Crystal, Symmetry, Case, Theory, Remark, Result
Ga₂Zn₂Y, "I4/mmm, no. 139", -, DFT (PBEsol), -, electronic density of states near the Fermi level (within about 0.2 eV) 0.226 states/eV per atom
NiHfSi₂, "Pmn2₁, no. 31", cell parameters taken from NiPtSi₂, BEEF-vdW, -, electronic density of states near the Fermi level (within about 0.2 eV) 0.316 states/eV per atom
VSe, P63/mmc, -, r2SCAN meta-GGA, "not the ground state; doubtful: the average over energy may be far from the value at the Fermi level itself, and can even change the other way", electronic density of states near the Fermi level (within about 0.2 eV) 0.089 states/eV per atom
Sn₄InPd₂Au, "P3̄m1, no. 164", cell parameters taken from AuCu₂InSn₄, SOGGA, -, electronic density of states near the Fermi level (within about 0.2 eV) 0.381 states/eV per atom
Sc₄Sb₂PTe, "P4/mmm, no. 123", -, mBEEF, -, electronic density of states near the Fermi level (within about 0.2 eV) 0.267 states/eV per atom
YPo, Fm-3m, -, OFR2, -, electronic density of states near the Fermi level (within about 0.2 eV) 0.650 states/eV per atom; average vF 7.125 10⁵ m/s
V2WSiGe5, P1, "-3.6% uniaxial strain along [010], other dimensions held", r2SCAN meta-GGA, -, electronic density of states near the Fermi level (within about 0.2 eV) 0.458 states/eV per atom; uniaxial stress (tension positive) -13.00 GPa
Ni6BBi2, Fm-3m, -, r2SCAN meta-GGA, -, electronic density of states near the Fermi level (within about 0.2 eV) 0.772 states/eV per atom; modulus of rigidity (Hill average) 26.87 GPa; Hill-averaged Young's modulus 76.00 GPa; second-order elastic constant C11 198.2 GPa; second-order elastic constant C12 122.5 GPa; second-order elastic constant C44 21.28 GPa
RuPtCuAl, F-43m, -, HSE06 hybrid DFT, "doubtful: the average over energy may be far from the value at the Fermi level itself, and can even change the other way", electronic density of states near the Fermi level (within about 0.2 eV) 0.555 states/eV per atom
ordered Ta₀.₅Nb₀.₅W, "Pmmm, no. 47", (001) plane strained biaxially by +1.5%, DFT-LDA, -, electronic density of states near the Fermi level (within about 0.2 eV) 0.703 states/eV per atom; average vF 6.635 10⁵ m/s
B1 CeS, -, -, DFT (PBEsol), -, electronic density of states near the Fermi level (within about 0.2 eV) 2.613 states/eV per atom; average vF 1.106 10⁵ m/s; modulus of rigidity (Hill average) 55.19 GPa; Hill-averaged Young's modulus 139.9 GPa; second-order elastic constant C11 271.8 GPa; second-order elastic constant C12 14.42 GPa
TiNi2, Immm, -, r2SCAN meta-GGA, -, electronic density of states near the Fermi level (within about 0.2 eV) 0.647 states/eV per atom; average vF 3.167 10⁵ m/s